1. gaseous GaCl(NMe2), name: chloro(dimethylamido)gallium: binary-encounter-Bethe (BEB) theory on G0W0 levels//ωB97X-D3(BJ) (remark: this method missed its lab check) maximum of the total ionization cross section σ_ion(E) for electron collisions 15.1 Å²
2. bare monoclinic HfO2(-111), O atom (in C11H10Co2O5; bonded to C; one of 3 alike) of the adsorbed product of the step CCTBA → CO* + C11H10Co2O5* (CCTBA dissociates at its Co-C bond), coverage 0.76 per nm²: PBEsol ΔSCF on r2SCAN+rVV10 geometries (remark: not checked against measurements; the product may have lower forms; less sure, as electrons probably drifted into a level that the hole pulls down) core-level O 1s binding-energy shift (relative to O bonded to C in gaseous CCTBA) -0.62 eV
3. amorphous In-Ga-Zn-O (In:Ga:Zn = 1:1:4), O atom (bonded to 1 Ga and 2 Zn; 3.04 Å from the defect) at an O vacancy (charge +2; the missing O was bonded to 1 In and 2 Zn; nearest metals Zn at 1.9 Å, Zn at 2.2 Å, Zn at 2.6 Å, In at 3.0 Å and In at 3.4 Å): LAK on r2SCAN geometries (remark: such values missed their lab check; a learned potential made the glass) ¹⁷O quadrupolar coupling constant C_Q 4.25 MHz
4. cubic SrTiO3 (Pm-3m) containing 2.1×10²¹ cm⁻³ substitutional Sb on Ti sites (12.5% site fraction), periodic neutral impurities, r2SCAN lattice of the undoped host, spin-orbit coupling neglected: TASK on r2SCAN geometries (remark: the same calculation in HSE06 missed its lab check; forms that distort the whole host were lower) optical effective mass m*_opt from rigidly filling the undoped host's conduction band with as many electrons 0.803 m₀, bare plasma frequency ωp of the pristine host under rigid-band n-type doping to the same carrier density 1.90 eV